Compound & Space group & Case & Theory & Result & experimental value \\
\hline
W2Sn3O9 & P2_1/c & - & r2SCAN & magnetic moment 0.0 μB per atom & - \\
CdInPS & Pmm2 & - & r2SCAN & magnetic moment 0.0 μB per atom & - \\
Be5SiAs2Se4 & P-4m2 & - & r2SCAN+rVV10 & calculated band-gap energy 1.8 eV & - \\
WSnO4 & P2_1/m & - & r2SCAN+rVV10 & ρ_calc 5.74 g/cm3; E_coh 5.85 eV/atom & - \\
Ba2MoO5 & P212121 & temperature: 300 & r2SCAN+U & phonon thermal conductivity in the c direction at room temperature from the BTE with r2SCAN+U force constants 1.13 W/m·K & - \\
cubic diamond (C) & - & - & HSE06 & calculated minimum direct band gap 7.01 eV & smallest direct gap = 7.3 eV (diamond, 298 K) \\
BeGeN2 & Pmc2_1 & - & r2SCAN+rVV10 & bulk elastic modulus 215 GPa & - \\
Bi2Ag4Sr & R-3m & - & optB86b-vdW & calculated band-gap energy 0.0 eV & - \\
AlWGe & C2/c & - & r2SCAN & shear modulus of elasticity 98 GPa; elastic modulus (E) 250 GPa & - \\
Bi2CdK4 & R-3m & - & r2SCAN & ΔE_f -0.5 eV/atom & - \\
Sc3ZrSe4 & Pm-3m & - & r2SCAN & ΔE_f -1.6 eV/atom & - \\
Sn2SeS & R3m & (21-34) surface & r2SCAN & surface energy 0.2 J/m² & - \\
FeOCl-type TiNI & - & - & rev-vdW-DF2 & ΔE_f -1.3 eV/atom & - \\
PtPbSe3 & R-3 & - & r2SCAN+rVV10 & atomic volume 26 Å³ per atom & - \\
GaZnAsS & Pmm2 & - & r2SCAN & shear modulus of elasticity 41 GPa; elastic modulus (E) 104 GPa & - \\
CrFeO3 & R3c & temperature: 300 & HSE06 & τ_4ph⁻¹/τ_tot⁻¹ for heat-carrying phonons at room temperature (HSE06, Boltzmann equation) 3.7 %; Λ at κ_cum/κ_L = 0.5 (HSE06 phonon BTE, 300 K) 93.8 nm & - \\
RhOs3SrB4 & P2 & - & r2SCAN & ΔE_f -0.4 eV/atom & - \\
HgAg2GeS4 & I-42m & temperature: 900, bands: hse06, carriers: holes, doping: 19 & AMSET without the carriers' screening of phonons (r2SCAN's bands fitted to HSE06's, with spin-orbit coupling) & thermoelectric power from AMSET for 10¹⁹ holes/cm³ at 900 K 571 μV K⁻¹; AMSET-calculated p-type power factor maximized over carrier concentration at 900 K 10.9 μW/(cm K²); AMSET best-axis power factor S²σ at optimal hole doping at 900 K 11.2 μW/(cm K²); AMSET p-type PF_best/PF_worst at 900 K and the optimal doping for the best axis 1.1; p-type zT_max at 900 K for an assumed κ_lat 0.70 & - \\
NaNiGa2 & Cmcm & - & r2SCAN+rVV10 & ΔE_f -0.2 eV/atom & - \\
ErLuO4 & Cm & temperature: 300 & Boltzmann equation in r2SCAN & average lattice thermal conductivity at room temperature (r2SCAN) 19.5 W/m·K; smallest principal value of the lattice thermal conductivity tensor at room temperature from the Boltzmann transport equation with r²SCAN 17.01 W/m·K; κ_L,max/κ_L,min at room temperature (r2SCAN, BTE) 1.24; average relative linewidth ⟨Γ/ω⟩ at room temperature from the r2SCAN phonon Boltzmann equation 1.18 %; coherence fraction κ_C/(κ_P + κ_C) at room temperature from r2SCAN BTE calculations 0.82 % & - \\
Fe2BiGdO6(010) slab & Pmn2_1 & - & r2SCAN & valence band maximum below the vacuum level 5.6 eV & - \\
AlBS3 & P6_3 & element: S & r2SCAN, initial state alone & mean S 2p3/2 core-electron binding energy (CEBE) neglecting final-state effects 159.97 eV; largest initial-state S 2p3/2 core-level shift between any two sites 0.95 eV & - \\
FePt2TaO8 & Immm & - & r2SCAN+U & ΔE_f -1.6 eV/atom & - \\
WSBr & F-43m & - & r2SCAN+rVV10 & ρ_calc 7.99 g/cm3; decomposition energy (negative if stable) 22 meV per atom; E_coh 5.03 eV/atom & - \\